Computed values

densified a-SiO2, reaction Si-O + NH3 → Si-NH2 + H-O of one molecule with one Si-O bond, at a representative 1.62 Å Si–O bond, attacked Si coordinated by 4 O, leaving O by 2 Si, Si–O–Si angle 125°, before adsorption of the molecule; r2SCAN+rVV10 (remark: the glass is a bond-switching model); net Bader charge of the silicon atom under attack 3.27 e; partial charge (Bader) on the leaving O -1.62 e
an SnS-type monolayer of SnTe, at +2% strain along the zigzag axis with the other axis held, relaxed from a polar start; r2SCAN+rVV10 (remark: not checked against measurements); armchair 2D stress σac (positive = tensile) 0.33 N/m; 2D normal stress along the zigzag axis (tension positive, compression negative) 0.82 N/m
H_fcc/Ru(0001) at θ_H = 1, N atom (in C11H24N3Zr, which has no bond to the surface; bonded to H, 2 C and Zr) of reacted ZrCp(NMe2)3 (turned into C11H24N3Zr (with H from the slab, with no bond to the surface)), surface concentration Γ = 0.99 nm⁻²; PBEsol ΔSCF on r2SCAN+rVV10 geometries (remark: not checked against measurements; other products may be lower; the hole is probably overscreened in this small cell; a charge-transfer final state, so the main line may lie higher); core-level N 1s binding-energy shift (relative to N bonded to 2 C and Zr in gaseous ZrCp(NMe2)3, a mean over 3 such atoms, after adding the adsorbate-free surface's work function) 2.65 eV
Ga-doped Σ13 (320)[001] symmetric tilt grain boundary in fcc Cu, solute coverage of one atom per 0.69 nm²; PBEsol (remark: only its sign in r2SCAN was checked against measurements); change in Griffith work of interfacial separation per solute atom (Rice-Wang, negative if embrittling), solute kept at the site where cleavage finds it -0.25 eV
Si2Cl6* on Si-terminated Mo3Si(110) precovered by N(CH3)2* at 3.0 nm⁻², supercell area of 1.35 nm²; rev-vdW-DF2; net Bader charge of the adsorbate -0.01 e; work-function difference between the surface with and without the adsorbate 0.05 eV; maximum harmonic vibrational wavenumber of the adsorbate 592 cm⁻¹
shorted metal-ferroelectric-metal structure of Pca2_1 Hf0.5Zr0.5O2(001) with Ti-terminated TiN(111) as top and bottom electrodes, 8 cation planes thick, ordered alloy, rock-salt TiN strained to fit the film, abrupt single-domain model, polarization counted from cubic fluorite, polarized from bottom to top, with one added O atom in the bottom electrode, one per 79 Å², neutral cell; PBEsol with a finer k-mesh on r2SCAN+rVV10 geometries (remark: not checked against measurements; an electrode reconstructed; the defect may be spread over several sites; the film became distorted at an interface); added-O formation energy with O2 at 0 K as reference, no corrections -4.55 eV
(111) face of silicon whose topmost atoms each carry a single fluorine atom, Cl atom (bonded to Si of the surface) of reacted ZrCl4 (split into Cl3FZr (with F from the slab, on F) and Cl (on Si)), surface concentration Γ = 0.87 nm⁻²; r2SCAN on r2SCAN+rVV10 geometries (remark: an idealized termination; other products may be lower); atoms-in-molecules (AIM) charge on Cl in the ground state -0.72 e; atoms-in-molecules (AIM) charge on Cl with the core vacancy present and its charge counted -0.01 e; increase in the adsorbate's Bader electron population with the core hole (an overestimate of the charge transfer) 0.24
a-InGaO (In:Ga = 2:1), O atom (bonded to 2 In and 2 Ga; 3.05 Å from the defect) at interstitial H (charge -1; as H on metal; nearest metals Ga at 1.8 Å, In at 1.9 Å, Ga at 2.5 Å, Ga at 2.9 Å and Ga at 3.1 Å); LAK on r2SCAN geometries (remark: such values missed their lab check; a learned potential made the glass; usually not the lowest form at this charge); ¹⁷O C_Q 2.39 MHz
(110)-oriented aluminum with 2.2 × 10¹⁴ fluorine atoms/cm² added to its bare surface, recoil ejection of AlF from the surface, recoil: 2.483 eV to whole AlF, direction: outward normal, Al-Al bonds to surface: 7, depth of group's Al below highest atom: 1.67 Å, cell: 0.90 nm², temperature: 0 K, one trajectory; r2SCAN molecular dynamics; net restoring force F acting on the recoiling AlF at 16.58 fs 1.15 eV/Å; net restoring force F acting on the recoiling AlF at 35.56 fs 1.22 eV/Å; net restoring force F acting on the recoiling AlF at 58.45 fs 0.92 eV/Å; net restoring force F acting on the recoiling AlF at 84.6 fs 0.58 eV/Å; net restoring force F acting on the recoiling AlF at 120.56 fs 0.36 eV/Å; net restoring force F acting on the recoiling AlF at 166.33 fs 0.16 eV/Å
CH3I adsorbed on Ni/Si-terminated NiSi(010) (axes b < a < c); r2SCAN+rVV10//rev-vdW-DF2 (remark: the same calculation in rev-vdW-DF2 missed its lab check); adsorption energy E_ads (negative = bound) -0.73 eV; formation energy E_f with respect to gaseous CH4, HI and H2 0.00 eV
F on O's site in amorphous In-Ga-Zn oxide (In:Ga:Zn = 1:4:1), at an O site originally bonded to Ga at 1.80 Å, Ga at 1.81 Å, Ga at 2.03 Å; HISS (remark: a learned potential made the glass; not checked against measurements; one site in one model); Fermi level, counted upwards from the conduction band minimum, at which the ion takes two electrons and parts into a neutral O vacancy and a distant ion (charge +1) -0.46 eV
GaP, pair made of Ga-site Zn and Ga-site Cd (Zn_{Ga}–Cd_{Ga}), charge -1, spin 1/2, about Cs symmetry, nucleus: P with 4 Ga at 2.36 to 2.37 Å, 7.55 Å from the atom with the most spin; HSE06 (remark: the isotropic part lacks core polarization); ³¹P A-tensor principal component of least magnitude 1.18 MHz; ³¹P principal hyperfine coupling constant (intermediate in magnitude) 1.64 MHz; strongest principal phosphorus-31 hyperfine coupling 34.7 MHz
N segregated to the Σ3(110) twist grain boundary of bcc W, solute coverage of one atom per 0.85 nm²; r2SCAN (remark: this method missed its lab check); ΔE_seg for the lowest-energy segregation site, bulk W interstitial reference (negative = attractive) -1.71 eV
aqueous cleavage of the Si-O bond of Si(OH)3-OH by water (helped by F⁻), with 3 extra explicit water molecules and 1 M etchant, via an associative route; ωB97M-V/SMD//B3LYP-D4 (remark: this method missed its lab check); E_elec(RC) rel. to isolated reactants -61.1 kJ mol⁻¹; ΔEel(separated reactants → TS1, Si–O formation + 2 H transfers) 16.8 kJ mol⁻¹; ΔE_elec of the first intermediate (adduct) vs. separated reactants -14.6 kJ mol⁻¹; electronic energy of TS2 (2 H transfers) relative to the separated reactants 10.8 kJ mol⁻¹; electronic energy change on forming the second intermediate (an adduct) from the isolated reactants -15.7 kJ mol⁻¹; relative electronic energy of TS3 (Si-O scission, separated reactants set to zero) -13.8 kJ mol⁻¹
Al3Nb (space group I4/mmm, no. 139), Al-site Ir (Ir_{Al}), most stable of the symmetry-inequivalent sites, chemical-potential limits from the pure elements or the onset of spontaneous vacancies, other compounds neglected; optB86b-vdW on r2SCAN geometries (remark: not checked against measurements); defect formation energy of dissolved Ir, Nb-rich chemical potentials, bulk Ir reference -0.42 eV; defect formation energy of dissolved Ir, Al-rich chemical potentials, bulk Ir reference 0.14 eV
Al(CH3)3(a) + RhCl(CO)2(a) → Al(CH3)3Cl(a) + Rh(CO)2(a) on a Rh(100) surface; r2SCAN+rVV10//rev-vdW-DF2 (remark: the same calculation in rev-vdW-DF2 missed its lab check; DFT didn't follow the whole path; the top lies below the separated reactants or products); E_act vs. separately adsorbed reactants -0.08 eV
a-InGaO (In:Ga = 1:1), O atom (bonded to 2 In and 1 Ga at 1.83 to 2.16 Å), defect-free, melt-quenched sample 5; HSE06 on r2SCAN geometries (remark: such values missed their lab check; a learned potential made the glass; the sign means little, as η is near 1); ¹⁷O C_Q 3.83 MHz
anatase TiO2, pair made of a H interstitial defect and Ti-site Mg (H_{i}–Mg_{Ti}), charge -1, C1 but nearly Cs symmetry, local vibrational mode: the 2nd highest of 2, a bend or wag of H across its bond to O; r2SCAN; proportion of the vibrational mode's kinetic energy localised on the hydrogen of the defect 0.85; normalized kinetic energy distribution (KED) weight in the mode for a neighboring O atom 0.97 Å away from the defect's H 0.05; angle between the c axis and the displacement of the defect H atom 89 °
a-InZnO (In:Zn = 2:1), O atom (bonded to 2 In and 2 Zn; 3.15 Å from the defect) at an O vacancy holding one H (charge -1; as H on metal; the missing O was bonded to 4 In; nearest metals In at 1.7 Å, In at 2.4 Å, In at 2.5 Å, In at 2.5 Å and Zn at 2.8 Å); r2SCAN (remark: not checked against measurements; a learned potential made the glass; it may ionize in a larger cell; metals trap two of the electrons, and in HSE06 such forms are almost never as stable as charge +1; includes a lasting rearrangement of the glass; without the cell's charged background, about 0.2 eV higher per unit of positive charge; with the core hole its sign may differ); initial-state O 1s core-level binding energy shift relative to the O average in the defect-free film 0.14 eV; initial-state chemical shift of the O 1s XPS binding energy from the same atom's defect-free value 0.00 eV
reaction Sc(Me-amd)2* + H* → Sc(Me-amd)* + HMe-amd* on Sc/Si-terminated ScSi(010) (axes c < a < b), HMe-amd: N,N'-dimethylacetamidine, Me-amd: N,N'-dimethylacetamidinate; harmonic transition-state theory on rev-vdW-DF2 (remark: this method missed its lab check on barriers; the saddle is only one stage's, and another may be higher; DFT didn't follow the whole path); log10 of the forward reaction rate per site in s⁻¹ at unit coverages and 200 °C -18.9; log10 of the forward reaction rate per site in s⁻¹ at unit coverages and 300 °C -13.3; log10 of the forward reaction rate per site in s⁻¹ at unit coverages and 400 °C -9.4; log10 of the reverse rate constant in s⁻¹ at 300 °C, per site at unit coverages 10.1
interstitial H near the SiO2/Si0.75Ge0.25(110) interface, with Si0.75Ge0.25 strained to match Si, 0.3 Å into Si0.75Ge0.25 from interface 1, Si coordination 2 (charge +1) and 1 (charge -1); HSE06 (remark: one site in one model; a metastable level; its rebonding leaves an atom further out short of a bond; this method missed its lab check; includes rebonding); mass-weighted distortion ΔQ (+1/0) 5.7 amu^½ Å
gaseous NbPhF4⁺, doublet, cation of: tetrafluoro(phenyl)niobium; ωB97X-D3(BJ); Hirshfeld charge of the niobium atom 1.13 e; Hirshfeld population charge on the phenyl ligand 0.68 e; lowest Hirshfeld (stockholder) charge at any one fluorine centre -0.22 e; maximum F partial atomic charge (Hirshfeld) -0.18 e; integrated spin density on the Nb atom (Hirshfeld partitioning) 0.00; Hirshfeld-partitioned spin population on the C6H5 group 1
3C-SiC, Si-site Gd (Gd_{Si}), charge state -1; r2SCAN + T-matrix (remark: not checked against measurements; the defect's scattering is probably a little low; a charged defect's resonance can depend on the cell's size); lowest resonant phonon-scattering frequency, sharp or broad, from the scattering phase shifts 3.3 THz
SiO2 on the polar faces of Al0.25Ga0.75N, N atom (bonded to 2 Al at 1.80 Å and 1 Ga at 1.85 Å; 0.0 Å from the defect's centre; 1.1 Å into the Al0.25Ga0.75N from the interface at the N face (000-1) of Al0.25Ga0.75N) at an N dangling bond (backed by two Al and one Ga) (charge -1; 1.1 Å into the Al0.25Ga0.75N from the interface at the N face (000-1) of Al0.25Ga0.75N) in a stack; PBEsol ΔSCF on HSE06 geometries (remark: atoms' shifts narrowly missed their lab check; one small model of the interface); N 1s BE shift vs. the same atom without the defect -2.62 eV; N 1s ΔBE, initial-state part (with defect minus without, same atom) -2.12 eV; final-state (screening) contribution to the N 1s binding energy shift relative to the same atom in the defect-free structure -0.50 eV